First-principles data

hexafluoroacetylacetone (enol) adsorbed on bare TiN(100) (associative (non-dissociative) adsorption at 0.86 nm⁻²) was studied in r2SCAN+rVV10 (remark: at best metastable, as a reacted form is lower in r2SCAN+rVV10), where its net Bader charge of the adsorbate equals -1.39 e and its adsorbate-induced work-function shift, Δφ equals 1.31 eV.

Within r2SCAN+rVV10, Ti(NMe2)4 adsorbed on a free monolayer of MoS2, with one top S in 16 missing (coverage 0.72 per nm², intact) (remark: the gap nearly closes, so it's sensitive to the cell and method) is found to have a net Bader charge of the adsorbate of 0.07 e and a vacuum energy level shift on adsorption of -0.38 eV.

CHCHCH₂O_ads on cobalt (0001) was studied in rev-vdW-DF2, where its net Bader charge of the adsorbate equals -1.05 e, its ΔΦ (after minus before adsorption) at one adsorbate per 0.85 nm² equals -0.66 eV and its highest harmonic wavenumber of the adsorbate equals 2995 cm-1.

Within rev-vdW-DF2, SiF₂* on Si-precovered Mo(110), 14.3 Si nm⁻² (cell cross-section 1.12 nm^2) is found to have a net Bader charge of the adsorbate of -0.05 e, a ΔWF on adsorption of 0.17 eV and a highest harmonic wavenumber of the adsorbate of 857 cm-1.

Within rev-vdW-DF2, atomic I adsorbed on Al-terminated θ-CuAl2(001) precovered with 10.9 F per nm² (cell cross-section 1.46 nm^2) (remark: the surface itself rearranges; the layer has a lower arrangement that the search missed; the search may have missed a lower arrangement of the layer; may include a further rebuilding of the surface) is found to have a net Bader charge of the adsorbate of -0.64 e, a ΔWF on adsorption of -0.26 eV and a highest harmonic wavenumber of the adsorbate of 126 cm-1.

Within rev-vdW-DF2, CCHCHCHCC adsorbed on Ir(111) precovered with 5.8 O per nm² (1.03 nm² cell) is found to have a net Bader charge of the adsorbate of -0.48 e, a ΔWF on adsorption of -1.06 eV and a highest harmonic wavenumber of the adsorbate of 3098 cm-1.

Cl adatom on clean GaSb(110) (0.63/nm² coverage) was studied in r2SCAN+rVV10 (remark: a self-trapped state could be lower; the gap nearly closes, so it's sensitive to the cell and method), where its net Bader charge of the adsorbate equals -0.64 e, its vacuum energy level shift on adsorption equals 0.42 eV and its adsorbate spin magnetic moment from Hirshfeld partitioning (absolute value) equals 0.01 μ_B.

incoming H atom adsorbed on Rh(111) with 7.9 O per nm² already on the surface (cell cross-section 1.01 nm^2) was studied in rev-vdW-DF2 (remark: the search may have missed a lower arrangement of the layer), where its net Bader charge of the adsorbate equals -0.10 e, its ΔWF on adsorption equals -0.02 eV and its highest harmonic wavenumber of the adsorbate equals 1161 cm-1.

Within rev-vdW-DF2, NiCp adsorbed on Al/Ni-terminated NiAl(110) precovered with 3.2 I per nm² (cell cross-section 0.94 nm^2) is found to have a net Bader charge of the adsorbate of -0.57 e, a ΔWF on adsorption of -0.10 eV and a highest harmonic wavenumber of the adsorbate of 3150 cm-1.

a CH₃CHCH₃ surface species on C54-TiSi₂(131) with Si and Ti in the outermost layer (axis lengths a < b < c) was studied in rev-vdW-DF2, where its net Bader charge of the adsorbate equals -0.63 e, its ΔΦ (after minus before adsorption) at one adsorbate per 1.11 nm² equals -0.44 eV and its highest harmonic wavenumber of the adsorbate equals 2997 cm-1.

Within rev-vdW-DF2, SiH3 adsorbed on Si-terminated IrSi(011) (axes b < a < c) precovered with 3.2 (Cp) per nm² (cell cross-section 1.57 nm^2) is found to have a net Bader charge of the adsorbate of 0.55 e, a ΔWF on adsorption of -0.04 eV and a highest harmonic wavenumber of the adsorbate of 2114 cm-1.

Hf(NH2) adsorbed on Hf/N-terminated HfN(100) was studied in rev-vdW-DF2, where its net Bader charge of the adsorbate equals 0.03 e, its ΔΦ (after minus before adsorption) at one adsorbate per 1.03 nm² equals -0.04 eV and its highest harmonic wavenumber of the adsorbate equals 3374 cm-1.

Al(acac)(CH₃) fragment (acac = acetylacetonate) on the Al/Sc-terminated Al₃Sc(111) surface (acac: acetylacetonate) was studied in rev-vdW-DF2 (remark: some starts fell apart, so it may be short-lived), where its net Bader charge of the adsorbate equals -1.38 e, its ΔΦ (after minus before adsorption) at one adsorbate per 1.16 nm² equals -0.48 eV and its highest harmonic wavenumber of the adsorbate equals 3038 cm-1.

Within rev-vdW-DF2, the AlF₂ adsorbate on the Al/Co-terminated CoAl(110) facet is found to have a net Bader charge of the adsorbate of 0.16 e, a ΔΦ (after minus before adsorption) at one adsorbate per 0.91 nm² of 0.66 eV and a highest harmonic wavenumber of the adsorbate of 819 cm-1.

Mo(OH) adsorbate on Mo₃Si(110), Si-terminated was studied in rev-vdW-DF2, where its net Bader charge of the adsorbate equals 0.22 e, its ΔΦ (after minus before adsorption) at one adsorbate per 1.35 nm² equals -0.08 eV and its highest harmonic wavenumber of the adsorbate equals 3695 cm-1.

Within r2SCAN+rVV10, Hf(NMe2)4 adsorbed on bare rutile SnO2(110) (associative (non-dissociative) adsorption at 0.78 nm⁻²) (remark: the gap nearly closes, so it's sensitive to the cell and method) is found to have a net Bader charge of the adsorbate of 1.00 e, a vacuum energy level shift on adsorption of -2.64 eV and an adsorbate spin magnetic moment from Hirshfeld partitioning (absolute value) of 1.01 μ_B.

CCHCHCCHC adsorbed on Ru(10-11) was studied in rev-vdW-DF2, where its net Bader charge of the adsorbate equals -1.44 e, its ΔΦ (after minus before adsorption) at one adsorbate per 0.93 nm² equals -0.59 eV and its highest harmonic wavenumber of the adsorbate equals 3067 cm-1.

Within r2SCAN+rVV10, BF₃ adsorbed on the clean α-Al₂O₃(0001) surface (associative (non-dissociative) adsorption at 0.73 nm⁻²) (remark: partly dissociated, with a bond stretched by over 18%) is found to have a net Bader charge of the adsorbate of -0.09 e and a vacuum energy level shift on adsorption of 0.47 eV.

butanal adsorbed on bare θ-TaN(0001), ending in Ta (coverage 1.12 per nm², intact) was studied in r2SCAN+rVV10 (remark: the surface is metastable, as it has a lower form), where its net Bader charge of the adsorbate equals -1.18 e and its adsorbate-induced work-function shift, Δφ equals -0.96 eV.

Within rev-vdW-DF2, Rh(CH₃C(CH₂)CH₃)F₅/RhAl(110) (Al/Rh-terminated) (remark: some starts fell apart, so it may be short-lived) is found to have a net Bader charge of the adsorbate of -1.88 e, a ΔΦ (after minus before adsorption) at one adsorbate per 1.77 nm² of -0.09 eV and a highest harmonic wavenumber of the adsorbate of 3110 cm-1.

HCOOH on monoclinic HfO₂(001) after fluorination to 7.6 bridging F per square nanometre (associative (non-dissociative) adsorption at 0.95 nm⁻²) was studied in r2SCAN+rVV10 (remark: one of several forms of this termination; the surface is metastable, as it has a lower form), where its net Bader charge of the adsorbate equals 0.01 e and its vacuum energy level shift on adsorption equals -0.52 eV.

Within r2SCAN+rVV10, SiCl₄ on the unhydrogenated diamond(100) (2×1) surface with symmetric C–C dimers (associative (non-dissociative) adsorption at 0.99 nm⁻²) (remark: a lower magnetic state wasn't used; at best metastable, as a reacted form is lower in r2SCAN+rVV10) is found to have a net Bader charge of the adsorbate of -0.01 e and a vacuum energy level shift on adsorption of -0.14 eV.

Within rev-vdW-DF2, atomic Mo adsorbed on Si-terminated hexagonal MoSi2(10-11) is found to have a net Bader charge of the adsorbate of 0.27 e, a ΔΦ (after minus before adsorption) at one adsorbate per 1.07 nm² of -0.30 eV and a highest harmonic wavenumber of the adsorbate of 221 cm-1.

Mo(NH)F₃(ads) on β-Mo₂N(001) (Mo/N-term.) was studied in rev-vdW-DF2, where its net Bader charge of the adsorbate equals -1.36 e, its ΔΦ (after minus before adsorption) at one adsorbate per 1.08 nm² equals -0.03 eV and its highest harmonic wavenumber of the adsorbate equals 3397 cm-1.

CH₃NC adsorbed on Si-terminated MnP-type RhSi(011) (axes b < a < c) was studied in rev-vdW-DF2, where its net Bader charge of the adsorbate equals -0.70 e, its ΔΦ (after minus before adsorption) at one adsorbate per 1.58 nm² equals -0.32 eV and its highest harmonic wavenumber of the adsorbate equals 3042 cm-1.

Within rev-vdW-DF2, SiBr adsorbed on Si-terminated TaSi2(10-12) is found to have a net Bader charge of the adsorbate of -0.34 e, a ΔΦ (after minus before adsorption) at one adsorbate per 1.53 nm² of 0.09 eV and a highest harmonic wavenumber of the adsorbate of 437 cm-1.

Within rev-vdW-DF2, the SiH₂I adsorbate on the Ni/Si-terminated NiSi(111) facet is found to have a net Bader charge of the adsorbate of -0.07 e, a ΔΦ (after minus before adsorption) at one adsorbate per 1.16 nm² of 0.00 eV and a highest harmonic wavenumber of the adsorbate of 2154 cm-1.

Within r2SCAN+rVV10, HF adsorbed on low-cristobalite SiO₂(101) with a surface OCH₃ density of 4.9 nm⁻² (associative (non-dissociative) adsorption at 0.61 nm⁻²) is found to have a net Bader charge of the adsorbate of -0.04 e and a vacuum energy level shift on adsorption of 0.38 eV.

CH₃NC(CH₂)N adsorbate on RuAl(100), Al-terminated was studied in rev-vdW-DF2, where its net Bader charge of the adsorbate equals -2.38 e, its ΔΦ (after minus before adsorption) at one adsorbate per 1.07 nm² equals 0.16 eV and its highest harmonic wavenumber of the adsorbate equals 3091 cm-1.

ZnEt2 adsorbed on bare Si0.5Ge0.5(100), with buckled dimers (p(2×2)) (associative (non-dissociative) adsorption at 0.82 nm⁻²) was studied in r2SCAN+rVV10 (remark: one random arrangement of the alloy; at best metastable, as a reacted form is lower in r2SCAN+rVV10), where its net Bader charge of the adsorbate equals -0.10 e and its vacuum energy level shift on adsorption equals -0.10 eV.

HCOOH on an AlN(0001) slab with NH₂ on three out of four top Al atoms and NH₃ on the others (associative (non-dissociative) adsorption at 1.00 nm⁻²) was studied in r2SCAN+rVV10 (remark: the slab has an unscreened polarization field; at best metastable, as a reacted form is lower in r2SCAN+rVV10), where its net Bader charge of the adsorbate equals -0.10 e and its vacuum energy level shift on adsorption equals 0.34 eV.

the CCHCC adsorbate on the Al/Ir-terminated IrAl(110) facet was studied in rev-vdW-DF2, where its net Bader charge of the adsorbate equals -1.33 e, its ΔΦ (after minus before adsorption) at one adsorbate per 1.02 nm² equals -0.44 eV and its highest harmonic wavenumber of the adsorbate equals 3071 cm-1.